Simulation summary

1T-CrSe₂ | r2SCAN+rVV10 | lowest ω_opt(Γ) (< 0 if imaginary): 145.6 cm-1
ordered BaSe₀.₅Te₀.₅ in P4/mmm | PBEsol+D3 | mean atomic volume: 37.9 Å³ per atom
KTlZn₂F₆ in Fm-3m | PET-MAD-S 1.6 (machine-learned potential) | direction-averaged lattice contribution to the thermal conductivity at 300 K: 1.865 W m⁻¹ K⁻¹ | average κL at 300 K (isotopically pure): 1.871 W m⁻¹ K⁻¹
Au2CuPS4 in I-4 | DFT-PBEsol | mean atomic volume: 19.0 Å³ per atom
AlN in F-43m, +4.5% uniaxial strain along [001] | MS-B86bl | calculated Eg: 3.39 eV; vs observed: unstrained AlN (zincblende, F-43m): band gap 5.34 eV
Na₂AgCl₃ in Immm | DFT-r2SCAN | εs: 7.2
SnHfO₃ in P2₁/m | PET-OMAD-S (machine-learned potential) | compression modulus: 87 GPa
La2Ru2GeSi in P4mm, at 4 GPa | DFT-r2SCAN | mean atomic volume: 20.8 Å³ per atom
LaAuGa₆ in P4/mmm | DFT-PBEsol | C33: 139.9 GPa | C44: 48.90 GPa | isotropic Poisson ratio (VRH): 0.302 | vL (polycrystal): 4.080 km s⁻¹ | vt (polycrystal): 2.172 km s⁻¹ | θD from elastic constants: 269.4 K
Na₂TlPBr₆ in R-3 | optPBE-vdW | mean atomic volume: 33.2 Å³ per atom
ordered PdS₀.₅Se₀.₅ in P-4m2 | DFT-r2SCAN | C13: 94.76 GPa | C33: 222.9 GPa | C44: 9.27 GPa | isotropic Poisson ratio (VRH): 0.419 | vL (polycrystal): 4.308 km s⁻¹ | vt (polycrystal): 1.607 km s⁻¹
In2GaBi3 in Cm | DFT-HSE06 | lowest ω_opt(Γ) (< 0 if imaginary): 20.73 cm-1